First-principles data

Na12HfO6 (R-3) by DFT-r2SCAN -> bulk modulus 23 GPa
NaNbO3 (R3c) by DFT-r2SCAN -> bulk modulus 119 GPa; vs lab value: NaNbO3 (Pbcm): bulk modulus = 157.5 GPa (298 K)
orthorhombic CuPtO2 (Pmna, no. 53) by r2SCAN+U -> bulk modulus 182 GPa
rhombohedral FeMoO3 (R3c, no. 161) by r2SCAN+U -> bulk modulus 202 GPa
hexagonal Mo2SiP (P-6m2, no. 187) by DFT-r2SCAN -> bulk modulus 218 GPa
triclinic AgBi2I7 (P-1, no. 2) by r2SCAN+rVV10 -> bulk modulus 14 GPa
rhombohedral NiMn2GeO6 (R3, no. 146) by r2SCAN+U -> bulk modulus 196 GPa
monoclinic Na2NiSnO4 (C2/m, no. 12) by r2SCAN+U -> bulk modulus 116 GPa
monoclinic Sn2Ta2O9 (C2/c, no. 15) by DFT-r2SCAN -> bulk modulus 156 GPa
trigonal Sr6CaY2O9 (P-31m, no. 162) by r2SCAN+rVV10 -> bulk modulus 113 GPa
tetragonal SrLa2Nb2WO12 (I4_1/a, no. 88) by DFT-r2SCAN -> bulk modulus 101 GPa
monoclinic ZnBe2Te3 (Cc, no. 9) by DFT-r2SCAN -> bulk modulus 56 GPa
Mo2TcC (R-3m) by DFT-r2SCAN -> bulk modulus 292 GPa
MoF4 (I4/mmm) by r2SCAN+U+rVV10 -> bulk modulus 67 GPa
monoclinic Pd7Se2 (P2_1/c, no. 14) by DFT-r2SCAN -> bulk modulus 145 GPa
Ti3Ru2RhSiP2 (Amm2) by r2SCAN+rVV10 -> bulk modulus 230 GPa